Relaxed structures from a DFT study of these cases:
- the reaction In* + 3 F* → In vacancy + InF3(g) at a top In atom (originally bonded to 3 O and 3 F) on fluorinated bixbyite In2O3(111), with 3.4 F per nm²
- the reaction In* + 3 F* + 2 PEt3(g) → In vacancy + InF3(PEt3)2(g) at a top In atom (originally bonded to 3 O and 3 F) on fluorinated bixbyite In2O3(111), with 3.4 F per nm²
- a top In atom (originally bonded to 3 O and 3 F) carrying 1 PEt3 on fluorinated bixbyite In2O3(111), with 3.4 F per nm²

They can include metastable forms and reference structures, such as a clean host or a free molecule. Learned potentials proposed many of the starting structures, and made any amorphous part.

A molecule (C12F3H30InP2), relaxed in r2SCAN+rVV10:
48
C12F3H30InP2
In -0.184 -0.075 -0.078
F 1.569 0.672 0.625
F -1.088 -1.598 0.913
F -0.996 0.717 -1.76
P 1.141 -1.711 -1.615
C 2.677 -2.352 -0.848
C 2.572 -2.5 0.669
C 1.662 -0.879 -3.155
C 2.247 0.508 -2.899
C 0.198 -3.168 -2.185
C -0.184 -4.123 -1.056
H 2.931 -3.3 -1.336
H 3.466 -1.639 -1.099
H 1.734 -3.134 0.959
H 2.427 -1.52 1.126
H 3.486 -2.939 1.072
H 2.371 -1.53 -3.678
H 0.765 -0.799 -3.774
H 2.612 0.944 -3.831
H 3.078 0.478 -2.193
H 1.482 1.167 -2.489
H 0.785 -3.676 -2.958
H -0.698 -2.769 -2.67
H -0.83 -4.915 -1.436
H -0.709 -3.591 -0.26
H 0.7 -4.598 -0.627
P -1.496 1.561 1.471
C -0.696 3.199 1.653
C 0.068 3.635 0.403
C -1.635 0.882 3.161
C -0.316 0.307 3.67
C -3.223 1.878 0.967
C -3.34 2.621 -0.362
H -1.466 3.925 1.936
H -0.008 3.113 2.498
H -0.571 3.647 -0.48
H 0.891 2.944 0.214
H 0.48 4.637 0.539
H -2.018 1.668 3.82
H -2.391 0.095 3.108
H -0.421 -0.026 4.703
H 0.492 1.04 3.632
H -0.022 -0.549 3.062
H -3.722 2.422 1.776
H -3.695 0.893 0.899
H -4.386 2.686 -0.665
H -2.778 2.108 -1.144
H -2.959 3.64 -0.278

A molecule (C12F3H30InP2), relaxed in r2SCAN+rVV10:
48
C12F3H30InP2
In -0.192 -0.168 0.288
F -0.689 1.352 1.541
F -0.723 -0.003 -1.664
F 0.818 -1.8 0.938
P 2.069 1.004 -0.257
C 3.412 0.426 0.837
C 4.829 0.903 0.538
C 2.552 0.681 -1.997
C 3.478 1.692 -2.668
C 1.959 2.814 -0.06
C 0.747 3.38 -0.798
H 3.343 -0.665 0.823
H 3.101 0.725 1.843
H 5.516 0.548 1.308
H 5.184 0.518 -0.418
H 4.897 1.991 0.511
H 2.988 -0.322 -1.999
H 1.607 0.596 -2.54
H 4.423 1.809 -2.137
H 3.705 1.37 -3.686
H 3.01 2.674 -2.734
H 2.889 3.284 -0.391
H 1.857 2.991 1.014
H -0.172 2.977 -0.37
H 0.763 3.131 -1.861
H 0.719 4.467 -0.707
P -2.509 -1.226 0.844
C -3.147 -2.341 -0.462
C -2.036 -3.061 -1.227
C -3.777 0.071 1.061
C -3.739 1.116 -0.05
C -2.56 -2.172 2.407
C -1.701 -3.434 2.379
H -3.848 -3.043 0.001
H -3.723 -1.713 -1.146
H -1.39 -3.633 -0.561
H -1.417 -2.332 -1.752
H -2.463 -3.747 -1.96
H -4.758 -0.41 1.134
H -3.563 0.541 2.024
H -4.538 1.846 0.088
H -3.857 0.669 -1.038
H -2.786 1.646 -0.034
H -3.607 -2.405 2.633
H -2.207 -1.484 3.18
H -1.687 -3.9 3.365
H -0.676 -3.198 2.086
H -2.1 -4.166 1.675
